- hexagonal Nd6 Os1 Te2 [P6̄2m, hexagonal]: r²SCAN+rVV10 G 28 GPa, Young modulus 73 GPa
- NaAlTe3 [P21/c]: r²SCAN+rVV10 G 7 GPa, Young modulus 19 GPa
- monoclinic Ca2 O6 Ti1 Zr1 [P2₁/m, monoclinic]: r2SCAN G 100 GPa, Young modulus 251 GPa
- stibnite Sb₂S₃ [Pnma, orthorhombic]: r²SCAN+rVV10 G 17 GPa, Young modulus 42 GPa
- monoclinic Cr2 Te4 V1 [C2/m, monoclinic]: r2SCAN G 32 GPa, Young modulus 80 GPa
- orthorhombic Au6 Cd1 In1 [Amm2, orthorhombic]: r2SCAN G 18 GPa, Young modulus 51 GPa
- orthorhombic Ti1 Zn4 [Imma, orthorhombic]: r²SCAN+rVV10 G 51 GPa, Young modulus 133 GPa
- rhombohedral Mn3 Si2 V3 [R3m, rhombohedral]: r2SCAN G 113 GPa, Young modulus 286 GPa
- monoclinic Cl48 Cu1 K7 Rb16 Rh8 [Cm, monoclinic]: PBEsol G 6 GPa, Young modulus 15 GPa
- hexagonal La1 Pd6 Sn4 [P6̄m2, hexagonal]: r2SCAN G 24 GPa, Young modulus 67 GPa
- B2 NiGa: r2SCAN G 50 GPa, Young modulus 138 GPa
- TaMoTe4 [Pmn21]: r²SCAN+rVV10 G 21 GPa, Young modulus 56 GPa
- triclinic Bi3 La1 Ni4 O12 [P1, triclinic]: r²SCAN+U G 64 GPa, Young modulus 167 GPa
- Zr10Al3Sb3 [P-62m]: r²SCAN+rVV10 G 65 GPa, Young modulus 164 GPa
- hexagonal Bi1 Pt2 Sb1 [P6̄m2, hexagonal]: r2SCAN G 30 GPa, Young modulus 84 GPa
- Zr6ON2 [P-31m]: r²SCAN+rVV10 G 95 GPa, Young modulus 241 GPa
- orthorhombic K2 O7 Sn3 [Pnma, orthorhombic]: r2SCAN G 47 GPa, Young modulus 122 GPa
- rhombohedral Al1 Au3 Sc4 [R3̄m, rhombohedral]: r²SCAN+rVV10 G 36 GPa, Young modulus 98 GPa
- orthorhombic Hg1 Ni2 Pr2 [Cmmm, orthorhombic]: r2SCAN G 24 GPa, Young modulus 65 GPa
- monoclinic N3 Sr1 W1 [C2/c, monoclinic]: r2SCAN G 19 GPa, Young modulus 54 GPa
- rhombohedral ordered DySe₀.₅S₀.₅ [R3m, rhombohedral]: r2SCAN G 56 GPa, Young modulus 139 GPa
- monoclinic Hf1 Mo1 O4 [P2₁/c, monoclinic]: r²SCAN+rVV10 G 116 GPa, Young modulus 303 GPa
- tetragonal B2 Co1 Fe4 P1 [I4/mcm, tetragonal]: r2SCAN G 99 GPa, Young modulus 254 GPa
- BiRu2O6 [P-31m]: r2SCAN G 63 GPa, Young modulus 166 GPa